Calculated properties

optB86b-vdW gives HgPb₃STe₃ (Amm2, orthorhombic) (remark: doubtful: it includes the strain energy of another functional's geometry) a formation energy per atom of -0.33 eV/atom.
HSE06 predicts that Zn₅STe₄ (R3m, rhombohedral) (+1.12% [112̄0]/[0001] shear strain) (remark: without LO-TO splitting) has a maximum zone-center phonon frequency (no LO-TO splitting) of 305 1/cm.
MACE-MPA-0 (machine-learned potential) predicts that Nb3Co2Cu (P-3m1) (+1% uniaxial strain along [11-20]) (remark: without LO-TO splitting) has a maximum zone-center phonon frequency (no LO-TO splitting) of 247 1/cm.
r²SCAN gives In3P2As (P-3m1) (+1% uniaxial strain along [0001], other dimensions held) an out-of-plane (c-axis) ρλ product of 12.81 10⁻¹⁶ Ω m², an elastic strain energy of 0.906 meV atom⁻¹ and a uniaxial normal stress (compression negative) of 1.212 GPa.
r²SCAN predicts that Ruddlesden-Popper SnBa₂O₄ (uniaxial [110] strain of +2%) has an average lateral strain of -0.463 %.
MN12-SX gives alpha-GeTe (R3m) (+0.5% uniaxial strain along [1-100]) a calculated direct band gap of 1.705 eV.
r²SCAN+rVV10 predicts that CoSn (P21/m) has a volume of 15.6 Å³ per atom.
PBEsol predicts that Cu₄K₄Se₃S (Imm2, orthorhombic) has a volume of 22.9 Å³ per atom.